{"formula": "Zr₄NbV₃W₄", "sg": "P2/m", "xc": "r2SCAN+SOC", "remark": "doubtful: it includes the strain energy of another functional's geometry", "mixing enthalpy with respect to Imma ZrNbW and Imma ZrVW [meV/atom]": 2.48}